Simulation summary

Formula, Space group, System, Functional, Remark, ³⁵Cl HFC tensor principal component (smallest in magnitude) [MHz], ³⁵Cl A-tensor eigenvalue with the middle absolute value [MHz], ³⁵Cl A-tensor eigenvalue with the largest absolute value [MHz]
α-Al2O3, R-3c, "Cl on O's site next to Ga on Al's site, charge +2, spin 1/2, about C1 symmetry, nucleus: Cl with 3 Al at 2.14 to 2.27 Å and 1 Ga at 2.33 Å, part of the defect, 2.76 Å from the atom with the most spin", DFT-HSE06, the isotropic part lacks core polarization; in a test radical the isotropic part was over 25% off the all-electron value, -2.05, -2.15, 3.26